Q: What does HSE06 give for Bi on Si's site in β-Si3N4 (P63/m) (charge -2, spin 1/2, about Cs symmetry, nucleus: N with 2 Si at 1.66 to 1.67 Å and 1 Bi at 2.39 Å, 2.39 Å from the atom with the most spin, mean of 2 alike)?
A: The net p spin on the atom (in its PAW sphere) is 0.054 electrons.

Q: What does binary-encounter-Bethe (BEB) theory on G0W0 levels//ωB97X-D3(BJ) give for gaseous Zr(OMe)2 (name: dimethoxozirconium) (remark: not checked against measurements; a ground state's spin is unsure; spin-contaminated)?
A: The electron-impact ionization rate coefficient (Maxwellian electrons, kT = 2 eV) is 2.6e-15 m³/s, the electron-impact ionization rate coefficient (Maxwellian electrons, kT = 3 eV) is 1e-14 m³/s, the electron-impact ionization rate coefficient (Maxwellian electrons, kT = 5 eV) is 3.9e-14 m³/s and the electron-impact ionization rate coefficient (Maxwellian electrons, kT = 10 eV) is 1.4e-13 m³/s.

Q: What does HSE06 give for P vacancy point defect near the junction of GaAs(001) and In$_{0.5}$Ga$_{0.5}$P lattice-coherent with it in the plane (d$_{int}$ = 3.5 Å in In$_{0.5}$Ga$_{0.5}$P (interface #1), 1NN shell: 2 Ga, 2 In) (remark: one site in one model)?
A: The net spin moment (charge state +1) is 0.00 μB and the shortest distance across the vacancy, In-In (charge state +1) is 3.06 Å.

Task: estimate the r²SCAN+rVV10//rev-vdW-DF2 result for CH3CHNCH3 adsorbed on Al/Cu-terminated θ-CuAl2(101) (remark: the same calculation in rev-vdW-DF2 missed its lab check on binding energies).
Answer: harmonic free energy of adsorption at 10 Pa (200 °C) -0.10 eV, harmonic free energy of adsorption at 10 Pa (300 °C) 0.18 eV and harmonic free energy of adsorption at 10 Pa (400 °C) 0.47 eV

Q: What does binary-encounter-Bethe (BEB) theory on G0W0 levels//ωB97X-D3(BJ) give for gaseous CoCp(N2) (name: (cyclopentadienyl)(dinitrogen)cobalt) (remark: not checked against measurements)?
A: The peak total electron-impact ionization cross section is 19.4 Å² and the electron energy at the peak of the ionization cross section is 84 eV.

Task: estimate the r2SCAN result for amorphous Si$_{3}$N$_{4}$ with one added Pt atom (net charge 0, mean of the cells) (remark: a learned potential made the glass).
Answer: Bader charge of Pt (at the transition state of migration) -0.44 e, net spin moment (at the transition state of migration) 0.0 μB, distance from Pt to its nearest atom (at the transition state of migration) 2.08 Å and strain energy of the glass (at the transition state of migration) 2.50 eV

Task: estimate the r²SCAN on r²SCAN+rVV10 geometries result for a surface Co atom (bonded to 9 Co, and to C of the adsorbate; 0.1 Å above the adsorbate-free surface's top heavy atom) beside intact adsorbed Pt(MeCp)Me3 on bare Co(0001) (coverage 1.19 per nm²) (remark: at best metastable, as a reacted form is lower).
Answer: Bader charge of Co (ground state) 0.03 e, Bader charge of Co (with the core hole, counting its charge) -0.06 e, local spin moment of Co (ground state) 1.74 μB and local spin moment of Co (with the core hole) 0.46 μB

Task: estimate the rev-vdW-DF2//r²SCAN+rVV10 result for the etch reaction PbF2(s) + 2 NH3(g) → PbF2(NH3)2(g) of solid PbF$_{2}$ (Fm-3m) (remark: only r2SCAN+rVV10 has a lab check's verdict).
Answer: overall reaction energy per atom removed 0.83 eV

Task: estimate the r2SCAN result for an O atom (bonded to 1 In and 2 Ga; 3.52 Å from the defect) at interstitial H (charge -1; as H on metal; nearest metals Zn at 1.7 Å, In at 2.0 Å, Ga at 3.0 Å, In at 3.3 Å and Zn at 3.4 Å) in amorphous In-Ga-Zn oxide (In:Ga:Zn = 3:2:1) (remark: such values missed their lab check; a learned potential made the glass; usually not the lowest form at this charge; includes a lasting rearrangement of the glass).
Answer: quadrupole coupling C_Q of ¹⁷O 4.69 MHz and field-gradient asymmetry η 0.84

Task: estimate the HSE06 result for Na$_{\mathrm{Zn}}$–Ag$_{\mathrm{Zn}}$ in zinc oxide (charge 0, spin 1, about Cs symmetry, nucleus: O with 2 Zn at 1.95 Å, 1 Ag at 2.06 Å and 1 Na at 2.24 Å, 2.06 Å from the atom with the most spin).
Answer: isotropic ¹⁷O hyperfine coupling a -23.1 MHz, axial ¹⁷O hyperfine coupling b (A∥ = a + 2b) -32.6 MHz, quadrupole coupling eQVzz/h of ¹⁷O -8.50 MHz, field-gradient asymmetry η 0.64, net spin on the atom (in its Voronoi cell) 0.434 electrons and net s spin on the atom (in its PAW sphere) 0.009 electrons

Q: What does CCSD(T)//ωB97X-D3(BJ) give for the EI fragmentation CF$_{3}$CHFCF$_{3}$ + e⁻ → [CF$_{3}$]⁺ + CF$_{3}$CHF + 2e⁻ (gas phase) (parent molecule: 1,1,1,2,3,3,3-heptafluoropropane)?
A: The thermochemical threshold energy at 0 K is 13.05 eV.

Task: estimate the r²SCAN+rVV10 with HSE06 band edges result for As$_{\mathrm{Ge}}$ in triclinic Ge$_{4}$SeS$_{3}$ (P$\bar{1}$, No. 2) (ordered alloy, Wyckoff position 2i with 2 S and 1 Se neighbors at an average distance of 2.47 Å) (remark: this method missed its lab check).
Answer: highest stable charge 1 e and lowest stable charge -1 e

Task: estimate the BEEF-vdW on rescaled rev-vdW-DF2 geometries result for outward diffusion of N at the W(110) surface (the most weakly bound atom of an adsorbed layer of 10.5 N atoms/nm² (6 per cell), with the others left on the surface, from its most stable site 2.15 to 4.3 Å deep to that up to 2.15 Å deep) (remark: not checked against measurements).
Answer: overall barrier (without zero-point energy) 1.20 eV

Task: estimate the r2SCAN result for an O atom (bonded to 2 In and 1 Ga; 1.75 Å from the defect) at interstitial H (charge +1; as a hydroxyl; nearest metals In at 2.6 Å, Ga at 2.7 Å, In at 2.7 Å, In at 2.9 Å and In at 3.0 Å) in amorphous In-Ga-Zn-O (In:Ga:Zn = 3:1:1) (remark: such values missed their lab check; a learned potential made the glass).
Answer: quadrupole coupling C_Q of ¹⁷O 2.28 MHz and field-gradient asymmetry η 0.46

Q: What does r2SCAN give for Si substituting for Hf at the (101) twin boundary in monoclinic HfO2 (charge 0, one solute atom per 0.82 nm²) (remark: not checked against measurements)?
A: The Rice-Wang change in the work of separation per solute atom (negative if embrittling) (solute at its most stable site on either fracture surface) is -1.01 eV, the change in the work of separation per area (solute at its most stable site on either fracture surface) is -0.20 J/m² and the free-surface segregation energy from a substitutional site in bulk HfO2 (negative if bound) (solute at its most stable site on either fracture surface) is -2.16 eV.

Task: estimate the one-shot HSE06 on r²SCAN+rVV10 orbitals and geometries result for a free-standing (111) film of 5 cation layers cut from cubic (fluorite, Fm-3m) CeO2 (at +2% biaxial strain, bare) (remark: this method missed its lab check; the k-mesh can miss a band edge).
Answer: ionisation energy (from the bulk band edge, mean of both faces) 7.05 eV

Q: What does HSE06 on r²SCAN geometries give for an O atom (bonded to 2 In and 2 Ga; 2.63 Å from the defect) at an O vacancy with one H 2.1 Å away (charge -1; as H on metal; the missing O was bonded to 1 In and 2 Ga; the metals nearest to the vacant site are Ga at 1.6 Å, Ga at 1.6 Å, In at 2.3 Å, Ga at 3.5 Å and Ga at 3.8 Å) in amorphous In-Ga-Zn-O (In:Ga:Zn = 2:3:1) (remark: such values missed their lab check; a learned potential made the glass; metals trap two of the electrons, and in HSE06 such forms are almost never as stable as charge +1; the sign means little, as η is near 1)?
A: The quadrupole coupling C_Q of ¹⁷O is 2.23 MHz.

Q: What does r²SCAN+rVV10 give for F replacing one S atom in isolated 1L pentagonal PdS$_{2}$ (remark: not checked against measurements)?
A: The formation energy when neutral (from F2 gas and α-S) is -0.75 eV.

Task: estimate the r²SCAN molecular dynamics result for the N knock-on in disilicon dinitride oxide (sinoite phase, lattice parameters c < b < a, knock-on atom bound to 3 Si, supercell of 200 atoms at 0 K, launched with 20.6 eV in the [0.24 -0.08 -1] direction, 35° from head-on toward a bonded neighbour, Si atom 1.4 Å ahead and 1.0 Å off the launch line, single run).
Answer: kinetic energy of the struck atom (at 2.67 fs) 16.98 eV, kinetic energy of the struck atom (at 4.02 fs) 13.02 eV, kinetic energy of the struck atom (at 5.46 fs) 10.21 eV, kinetic energy of the struck atom (at 7.99 fs) 9.83 eV, kinetic energy of the struck atom (at 11.83 fs) 7.69 eV and kinetic energy of the struck atom (at 17.1 fs) 3.84 eV

Task: estimate the r2SCAN result for Pd on Zr's site in ZrSi2 (Cmcm) (rich limits set by the pure elements or spontaneous vacancies, ignoring other compounds) (remark: not checked against measurements).
Answer: solution energy (Zr-rich, Pd from bulk Pd) 2.20 eV and solution energy (Si-rich, Pd from bulk Pd) 0.61 eV

Q: What does RPBE on r²SCAN geometries give for Y on Au's site in Au (Fm-3m) (remark: not checked against measurements)?
A: The solution energy (against bulk Y) is -2.43 eV.

Task: estimate the r²SCAN on HSE06 geometries result for V$_{\mathrm{Zr}}$–F$_{\mathrm{O}}$ in zircon (ZrSiO$_{4}$) (charge 0, spin 1/2, about C1 symmetry, nucleus: O with 1 Si at 1.61 Å and 2 Zr at 2.15 to 2.28 Å, 2.72 Å from the atom with the most spin) (remark: this charge is never the stable one; in a test radical the isotropic part was over 25% off the all-electron value).
Answer: isotropic ¹⁷O hyperfine coupling a -3.36 MHz and axial ¹⁷O hyperfine coupling b (A∥ = a + 2b) -6.58 MHz

Q: What does HSE06 on r²SCAN+rVV10 geometries give for cubic zinc-blende AlN with 25% of the cations substituted by Be and 25% by Si (zero pressure, one Al$_{24}$Be$_{12}$Si$_{12}$N$_{48}$ SQS) (remark: this method missed its lab check)?
A: The theoretical band gap (counting any defect levels) is 3.79 eV.

Task: estimate the harmonic transition-state theory on r²SCAN+rVV10//rev-vdW-DF2 result for SiH$_{2}$I$_{2}$* ⟶ SiH$_{2}$I* + I* on a 8.8 nm⁻² Cl-precovered, Si-terminated RhSi(011) surface (MnP type, b < a < c) (1.58 nm² surface supercell) (remark: the same calculation in rev-vdW-DF2 missed its lab check on clean surfaces' barriers; a lower path may have been missed).
Answer: log10 of the forward rate constant in s⁻¹ (200 °C) 2.2, log10 of the forward rate constant in s⁻¹ (300 °C) 4.1, log10 of the forward rate constant in s⁻¹ (400 °C) 5.4 and log10 of the backward rate constant in s⁻¹ (300 °C, per site at unit coverages) -3.9

Task: estimate the r²SCAN ΔSCF on r²SCAN+rVV10 geometries result for an N atom (bonded to 3 C and Al) of intact adsorbed AlH3(NMe3) on bare Cu(111) surface (θ = 1.14 nm⁻²) (remark: not checked against measurements; at best metastable, as a reacted form is lower; the hole is probably overscreened in this small cell).
Answer: core-level N 1s binding-energy shift (relative to N bonded to 3 C and Al in gaseous AlH3(NMe3), after adding the adsorbate-free surface's work function) -0.29 eV and final-state (screening) part of the N 1s shift (relative to N bonded to 3 C and Al in gaseous AlH3(NMe3), after adding the adsorbate-free surface's work function) -1.73 eV

Q: What does HSE06+D3(BJ) give for an O vacancy near the interface of amorphous Al2O3 on monolayer MoS2 (4.8 Å into the amorphous Al2O3 from interface 2, at a site bonded to 3 Al) (remark: one site in one model)?
A: The net spin moment (charge state +1) is 1 μB, the shortest distance across the vacancy, Al-Al (charge state +1) is 2.99 Å and the largest Hirshfeld spin of one atom, on Al (charge state +1) is 0.28 μB.

Q: What does r2SCAN give for hexagonal tantalum nitride (P$\bar{6}$m2, No. 187) (structure type WC, tensile axis ∥ [2$\bar{1}$$\bar{1}$3], other σ$_{ij}$ = 0) (remark: past the first instability in r2SCAN)?
A: The distance between the Ta-N neighbours that the load stretches most (at 15% tensile strain) is 2.523 Å, the distance between the Ta-N neighbours that the load stretches most (at 17.5% tensile strain) is 2.575 Å, the distance between the Ta-N neighbours that the load stretches most (at 20% tensile strain) is 2.627 Å and the distance between the Ta-N neighbours that the load stretches most (at 22.5% tensile strain) is 2.680 Å.

Task: estimate the r2SCAN result for the N-decorated V_O near the interface of SiO$_{2}$ on the polar faces of 4H-polytype SiC (depth 0.7 Å in a-SiO$_{2}$ from interface 2, on C-face 4H-SiC (000$\bar{1}$)) (remark: one site in one model; not checked against measurements).
Answer: binding energy (positive if bound) relative to a free N atom (charge +1 before and after) 5.79 eV, binding energy (positive if bound) relative to a free N atom (charge 0 before and after) 4.50 eV, binding energy (positive if bound) relative to a free N atom (charge -1 before and after) 6.21 eV, binding energy (positive if bound) relative to a free N atom (Fermi level at the VBM of 4H-SiC) 4.87 eV, binding energy (positive if bound) relative to a free N atom (Fermi level at mid-gap of 4H-SiC) 4.50 eV and binding energy (positive if bound) relative to a free N atom (Fermi level at the CBM of 4H-SiC) 5.43 eV

Task: estimate the HSE06 ΔSCF result for an O atom (bonded to 1 Si at 1.60 Å and 1 Ga at 1.83 Å with an angle of 124°; 3.6 Å from the defect's centre; 0.7 Å into the amorphous SiO2 from the interface) at an N vacancy with added 2 H (charge +1; 0.3 Å into the amorphous SiO2 from the interface) in a stack of SiO2 on GaN(1-100) (remark: atoms' shifts narrowly missed their lab check; one small model of the interface; atoms move off their sites; a lower structure may be missing).
Answer: core-level O 1s binding-energy shift (relative to the same atom without the defect) 0.45 eV

Task: estimate the r2SCAN result for Sn$_{\mathrm{i}}$ in hexagonal hafnium diboride (P6/mmm, No. 191) (remark: not checked against measurements; may not be converged with the cell's size; it pushes an atom of B off its site).
Answer: solution energy (against bulk Sn) 13.89 eV

Q: What does r²SCAN+rVV10 give for wurtzite-type Al$_{0.75}$Sc$_{0.25}$N containing Si at 6.25% of cation sites and charge-balancing cation vacancies at 2.08% of cation sites ((0001) epitaxial film, -2% biaxial strain, alloy modeled by one Al$_{32}$Sc$_{12}$Si$_{3}$N$_{48}$ SQS, polarization reversal of 48 formula units along the lowest path found without constraints)?
A: The volume per cation site (at the transition state) is 22.13 Å³, the c/a ratio (at the transition state) is 1.638 and the theoretical band gap (at the transition state) is 3.01 eV.

Task: estimate the harmonic transition-state theory on rev-vdW-DF2 result for the reaction H2* → 2 H* on Al-terminated Al3Ti(110) precovered with 21.4 H per nm² (1.4 nm² surface supercell) (remark: this method missed its lab check on clean surfaces' barriers; the surface itself rearranges; the barrier may be too high, as the path starts above the reactants' lowest state; the layer rearranges into a higher form than its reference, and a lower one may exist; DFT didn't follow the whole path).
Answer: log10 of the backward rate constant in s⁻¹ (300 °C, per site at unit coverages) 2.9